compound	symmetry	case	functional	remark	result
MnPtGe	P-6m2	-	DFT (r2SCAN)	-	density of states within about 0.4 eV of the Fermi level 0.376 states/eV per atom; spin polarisation near the Fermi level -24.72 %; largest spin moment on one atom 4.112 μB
Au-Zn-Ga compound AuZn₂Ga	-	film with its surfaces parallel to the (110) planes, approximately 7 Å thick	DFT (LDA)	-	work function 4.7 eV
yttrium silver silicide YAg₂Si₂	I4/mmm, No. 139	-	HISS	-	density of states within about 0.4 eV of the Fermi level 0.178 states/eV per atom
Al₄Zr₄Te₃Se	I4mm, No. 107	-	SCAN+rVV10	doubtful: it includes the strain energy of another functional's geometry	formation energy -0.3 eV per atom
Sc6NiGa5	Cmmm	-	PET-OMat-S (machine-learned potential)	-	lowest optical phonon at the zone centre (negative if imaginary) -56.81 cm⁻¹
Ni-Al compound Ni₄Al	I4/m, No. 87	-	PBEsol+DMFT	-	largest lasting moment of a d shell in the paramagnet 0.152 μB; largest instantaneous moment of a d shell 1.002 μB; mass enhancement of the quasiparticles 1.683
lanthanum zinc nitride La₃ZnN	R3̄c, No. 167	-	DFT-PBEsol	without LO-TO splitting	highest zone-center phonon frequency 348 cm⁻¹
Pt4NiAl4Co	Amm2	-	EAM (force field)	doubtful: it relaxed to a cell whose proportions differ from the given one's by over 8%	bulk modulus 186 GPa
Fe3B2	P4/mbm	(101) surface, 3.8 Å film	DFT (r2SCAN)	doubtful	surface energy 2.9 J/m²
CaMgC3	Pmn21	-	DFT (LDA)	-	formation energy 0.1 eV per atom
Sr-Mg-Au compound Sr₃Mg₄Au₄	Immm, No. 71	Pt_Au (9-fold site), on 1 of 12 sublattice sites	DFT (r2SCAN)	-	lattice constant a 4.334 Å; lattice constant b 8.253 Å; lattice constant c 15.29 Å; mean distance from the doped site to its 9 nearest neighbours 2.932 Å; change in volume per atom -0.684 %
AgCuIn4	Fmmm	Zn substituting for Cu, 1 in 4	DFT (r2SCAN)	-	lattice constant a 9.555 Å; lattice constant b 9.594 Å; lattice constant c 11.22 Å; mean distance from the doped site to its 10 nearest neighbours 2.882 Å; change in volume per atom 1.217 %
SnGe	P63/mmc	(0001) surface, 7.1 Å film, hydrogen-capped	r²SCAN+D3(BJ)	-	ionization potential 4.7 eV
monoclinic LaTaO4	P21/c	Sn substituting for Ta, 12.5% Sn	hybrid DFT (HSE06)	-	theoretical widest gap near the Fermi level 3.243 eV; theoretical gap between filled and empty levels 1.946 eV; net spin moment of the cell 1 μB; largest spin moment on one atom 0.524 μB
Zr-Nb-Zn compound Zr₄NbZn₅	P4/mmm, No. 123	-	hybrid DFT (HSE06)	-	density of states within about 0.4 eV of the Fermi level 0.389 states/eV per atom
TaMoC2	P-6	neutral Mo vacancy (3-fold site), 36-atom cell, from the pure elements	MACE-MPA-0 (machine-learned potential)	-	formation energy 2.6 eV
CuZn₂P₂O₈ (001) surface	P1̄, No. 2	12.3 Å slab	DFT-PBEsol	-	ionization potential 7.1 eV
Pd2AuSn4	R-3m	(10-11) surface, 11.2 Å film	hybrid DFT (HSE06)	doubtful	work function 4.4 eV
Hf-Ir-Sn compound HfIrSn	-	film with its surfaces parallel to the (110) planes, about 9 Å thick, with ruthenium in place of the outermost iridium	DFT (LDA)	-	density of states within about 0.2 eV of the Fermi level 0.863 states/eV per atom
indium selenide In₂Se₅	Cc, No. 9	-	PET-MAD-S 1.6+D3(BJ) (machine-learned potential)	-	formation energy -0.5 eV per atom
Y₄CNO₂	I4/mmm, No. 139	-	DFT (r2SCAN)	-	lattice constant a 4.910 Å; lattice constant c 9.739 Å
1T-NbS₂	-	-	r²SCAN-L	-	density of states within about 0.4 eV of the Fermi level 0.543 states/eV per atom
Pt5NiGeSi2	Cm	neutral Pt vacancy (11-fold site), 27-atom cell, from the pure elements	DFT-PBEsol	-	formation energy 0.7 eV
V3GaC	Cmcm	Si substituting for C, 1 in 6	DFT (r2SCAN)	-	substitution energy 3.6 eV